Sr2CaI6, sheet; DFT (r2SCAN); conduction band minimum below the vacuum level 2.53 eV
cubic AuCuRhZn (F-43m); rMS-RPBEl (remark: doubtful: it includes the strain energy of another functional's geometry); heat of formation -0.19 eV/atom
orthorhombic AgCaGe2 (Pnma), Ca-site Y (Y_Ca), 1 in 8; GAM (remark: doubtful: it includes the strain energy of another functional's geometry); ΔE_sub -0.25 eV
AuBe5-type Ni5U, Ni-site Pd (Pd_Ni) (16-fold site), 1 in 20; DFT-PBEsol; lattice parameter along the a axis 6.697 Å; average nearest-neighbor distance at the 16-coordinate dopant site 2.827 Å; relative change in mean atomic volume 1.135 %
triclinic magnesium pyrosulfate (P-1), S-site Te (Te_S) (4-fold site), 1 in 8; hybrid DFT (HSE06); lattice parameter along the a axis 5.012 Å; b-axis length 7.021 Å; cell parameter along the c axis 8.482 Å; average nearest-neighbor distance at the 4-coordinate dopant site 1.811 Å; relative change in mean atomic volume 4.189 %
tetragonal ordered Hf1.5Ti0.5Pd (P4mm); DFT (r2SCAN); average DOS within approximately ±0.4 eV of the Fermi level 0.664 states/eV per atom
orthorhombic NbSe8W3 (Pmm2); HSE06+D3(BJ); average DOS within approximately ±0.4 eV of the Fermi level 0.194 states/eV per atom
orthorhombic As4Ti4Zr3 (Immm), neutral Zr vacancy (V_Zr) (11-fold site), 33-atom cell; HISS; average DOS within approximately ±0.4 eV of the Fermi level 0.451 states/eV per atom
monoclinic Au2PdZn6 (C2/m); optPBE-vdW (remark: doubtful: it includes the strain energy of another functional's geometry); heat of formation -0.22 eV/atom
Nb2Sn3S7Se3 (Cm); rVV10; heat of formation -0.64 eV/atom
monoclinic Li2Rb2Te4Zr (C2), neutral Li antisite on the Zr site (Li_Zr), 36-atom cell, from the pure elements; r2SCAN+D3(BJ) (remark: doubtful: it includes the strain energy of another functional's geometry); defect formation enthalpy ΔH_f 2.84 eV
tetragonal SrZn11 (I4_1/amd); r2SCAN+SOC (remark: doubtful: it includes the strain energy of another functional's geometry); heat of formation -0.20 eV/atom
Mg2SnSiAs4 (I-4); MACE-MPA-0 (machine-learned potential); bulk modulus 64 GPa
orthorhombic AlCeNiSi3 (Cmcm); DFT-PBEsol; excess enthalpy over a mechanical mixture of Cmcm CeNiAl4 and Cmcm CeNiSi4 -21.79 meV per atom
tetragonal CrRh(110) surface (P4/mmm), 7.4 Å film; DFT (r2SCAN) (remark: doubtful: the reference from which the result counts may be unsound); surface energy per unit area 1.72 J/m2
tetragonal AuRuZn2 (P4/mmm), neutral Au antisite on the Ru site (Au_Ru), 32-atom cell; DFT-PBEsol; average DOS within approximately ±0.4 eV of the Fermi level 0.363 states/eV per atom